Computed values

IGZO (InGaZnO$_4$) in P2/m, no. 10, Se substituting for O (SeO), with its cations ordered, on the O site with 1 Ga + 3 In neighbours at a mean 2.15 Å, net spin 0 μB at charge +6 and 1 μB at charge +5, in a metastable form at charge +6 by r2SCAN meta-GGA (remark: it has rearranged away from the named sites; the same atoms are lower as another defect; one charge is never the lowest (negative U); an unsure charge correction; one charge would lose its carrier to a band) -> configuration coordinate displacement ΔQ for the +6/+5 transition 7.66 amu^½ Å, peak atomic displacement for the +6/+5 charge-state pair 0.83 angstrom
cubic boron arsenide in F-43m, no. 216, Co substituting for B (CoB), net spin 2 μB at charge 0 and 3 μB at charge -1 by r2SCAN meta-GGA -> configuration coordinate displacement ΔQ for the 0/-1 transition 1.09 amu^½ Å, peak atomic displacement for the 0/-1 charge-state pair 0.05 angstrom
4H-silicon carbide in P6$_3$mc, no. 186, Si self-interstitial (Si$_\text{i}$), net spin 0 μB at charge +4 and 1 μB at charge +3, in a metastable form at charge +4 by HISS (remark: one charge is never the lowest (negative U); an unsure charge correction) -> configuration coordinate displacement ΔQ for the +4/+3 transition 1.03 amu^½ Å, peak atomic displacement for the +4/+3 charge-state pair 0.11 angstrom
wurtzite GaN in P63mc, Sn on Ga's site next to a vacancy of Ga, net spin 3 μB at charge +1 and 2 μB at charge 0 by HSE06 hybrid DFT (remark: the spin is unsure) -> configuration coordinate displacement ΔQ for the +1/0 transition 1.97 amu^½ Å, peak atomic displacement for the +1/0 charge-state pair 0.15 angstrom
interstitial H near the interface of ZrO2/SiO2 on Si(001), 1.0 Å into the Si from interface 1, the upper (001) face of Si against SiO2, bonded to 2 Si at charge +1, bonded to 1 Zr at charge -1 by HSE06 hybrid DFT (remark: one site in one model; its depth differs with its charge; this method missed its lab check; includes rebonding) -> configuration coordinate displacement ΔQ for the +1/-1 transition 10.2 amu^½ Å
baddeleyite-type hafnium oxide, Ti substituting for Hf (TiHf), net spin 1 μB at charge +1 and 0 μB at charge 0 by HISS -> configuration coordinate displacement ΔQ for the +1/0 transition 3.15 amu^½ Å, peak atomic displacement for the +1/0 charge-state pair 0.24 angstrom
O vacancy near the interface of orthorhombic Hf$_{0.5}$Zr$_{0.5}$O$_2$(100) on amorphous SiO$_2$, 0.3 Å into the orthorhombic Hf0.5Zr0.5O2 from interface 2, at a site bonded to 1 Hf + 1 Si + 1 Zr by HSE06 hybrid DFT (remark: one site in one model; the defect moves or rebonds away from this site; this method missed its lab check; includes rebonding) -> configuration coordinate displacement ΔQ for the +2/0 transition 13.6 amu^½ Å
α-alumina, Cr substituting for Al (CrAl), net spin 4 μB at charge -1 and 5 μB at charge -2 by r2SCAN meta-GGA -> configuration coordinate displacement ΔQ for the -1/-2 transition 3.52 amu^½ Å, peak atomic displacement for the -1/-2 charge-state pair 0.43 angstrom
cubic diamond (carbon), Os at a substitutional site (OsC), net spin 1 μB at charge +1 and 0 μB at charge 0 by HSE06 hybrid DFT -> configuration coordinate displacement ΔQ for the +1/0 transition 0.21 amu^½ Å, peak atomic displacement for the +1/0 charge-state pair 0.01 angstrom
H interstitial near the amorphous Al$_2$O$_3$/amorphous SiO$_2$ interface, 2.5 Å into the amorphous Al2O3 from interface 2, bonded to 1 O at charge +1, bonded to 2 Al at charge -1 by HSE06 hybrid DFT (remark: one site in one model; its depth differs with its charge; this method missed its lab check; includes rebonding) -> configuration coordinate displacement ΔQ for the +1/-1 transition 11.8 amu^½ Å
sinoite (disilicon dinitride oxide), Zn substituting for Si (ZnSi), net spin 2 μB at charge 0 and 1 μB at charge -1, in a metastable form at charge -1 by HISS -> configuration coordinate displacement ΔQ for the 0/-1 transition 1.45 amu^½ Å, peak atomic displacement for the 0/-1 charge-state pair 0.13 angstrom
diamond cubic silicon, Zn-H pair (Zn$_\text{Si}$–H$_\text{i}$), net spin 1 μB at charge 0 and 0 μB at charge -1 by HSE06 hybrid DFT -> configuration coordinate displacement ΔQ for the 0/-1 transition 1.30 amu^½ Å, peak atomic displacement for the 0/-1 charge-state pair 0.08 angstrom